{"formula": "hydrogen interstitial near the interface between orthorhombic Hf0.5Zr0.5O2(100) and amorphous SiO2", "case": "2.7 Å into the amorphous SiO2 from interface 2, bonded to 1 O at charge +1, bonded to 1 Si + 1 Zr at charge -1", "xc": "TASK", "remark": "one site in one model; one charge is only metastable; the same calculation in HSE06 missed its lab check", "trap energy above the o-Hf0.5Zr0.5O2 valence band maximum, +1/0 transition [eV]": 5.89}